PdAgZnIn [F-43m] | PET-OMat-S (machine-learned potential) (remark: without LO-TO splitting) | highest zone-center phonon frequency: 145 cm-1
HfPtIn5 [P4/mmm] | PET-OMat-S (machine-learned potential) (remark: without LO-TO splitting) | highest zone-center phonon frequency: 160 cm-1
FeCo2Pt [P4/mmm] | EAM (force field) (remark: without LO-TO splitting) | highest zone-center phonon frequency: 274 cm-1
Au2HgGeS3Se [Cm] | DFT (PBEsol) (remark: without LO-TO splitting) | highest zone-center phonon frequency: 366 cm-1
HfSn2SSe5 [P3m1] | PET-OMat-S+D3(BJ) (machine-learned potential) (remark: without LO-TO splitting) | highest zone-center phonon frequency: 284 cm-1
WRh7 [Fm-3m] | GFN1-xTB (tight binding) (remark: without LO-TO splitting) | highest zone-center phonon frequency: 220 cm-1
NiRhAl2 [Fm-3m] | GAM (remark: without LO-TO splitting) | highest zone-center phonon frequency: 341 cm-1
Nb3WCo2Si4 [C2] | DFT (PBEsol) (remark: without LO-TO splitting) | highest zone-center phonon frequency: 505 cm-1
NaFeHfTe4 [Cm] | SevenNet-0 (machine-learned potential) (remark: without LO-TO splitting) | highest zone-center phonon frequency: 198 cm-1
NbIr8 [I4/mmm] | SevenNet-0 (machine-learned potential) (remark: without LO-TO splitting) | highest zone-center phonon frequency: 163 cm-1
Cs4CrTe4 [I-42m] | MACE-MPA-0+D3(BJ) (machine-learned potential) (remark: without LO-TO splitting) | highest zone-center phonon frequency: 267 cm-1
Mg2Y3Al [P-3m1] | DFT (PBEsol) (remark: without LO-TO splitting) | highest zone-center phonon frequency: 243 cm-1
PtZn2Ge [P6_3/mmc] | MACE-MPA-0 (machine-learned potential) (remark: without LO-TO splitting) | highest zone-center phonon frequency: 192 cm-1
Rb4BeAsP [R3m] | DFT (PBEsol) (remark: without LO-TO splitting) | highest zone-center phonon frequency: 815 cm-1
RbTe [Pbam], +2.4% uniaxial strain along [100], other dimensions held | DFT (PBEsol) (remark: without LO-TO splitting) | highest zone-center phonon frequency: 158 cm-1
Lu2ScAgO6 [P-1] | SevenNet-0 (machine-learned potential) (remark: without LO-TO splitting) | highest zone-center phonon frequency: 585 cm-1
W5MoN6 [P3m1] | DFT (PBEsol) (remark: without LO-TO splitting) | highest zone-center phonon frequency: 743 cm-1
Hg2BeTe3 [P-3m1] | BEEF-vdW (remark: without LO-TO splitting) | highest zone-center phonon frequency: 219 cm-1
ZnFe3S4 [P-43m] | DFT (PBEsol) (remark: not the ground state; doubtful; without LO-TO splitting) | highest zone-center phonon frequency: 372 cm-1
Ca6NAsBi2 [Fm-3m] | MACE-MPA-0 (machine-learned potential) (remark: without LO-TO splitting) | highest zone-center phonon frequency: 289 cm-1
C4F6 [R-3m], +1% biaxial strain in the (0001) plane | HSE06+D3 (remark: without LO-TO splitting) | highest zone-center phonon frequency: 2441 cm-1
FeCuP2O6 [R3] | PET-OMat-S (machine-learned potential) (remark: without LO-TO splitting) | highest zone-center phonon frequency: 1106 cm-1
ZrFeGa5 [P4/mmm] | PET-OMat-S (machine-learned potential) (remark: without LO-TO splitting) | highest zone-center phonon frequency: 288 cm-1
Na2HgSnSe4 [I-42m] | DFT (PBEsol) (remark: without LO-TO splitting) | highest zone-center phonon frequency: 237 cm-1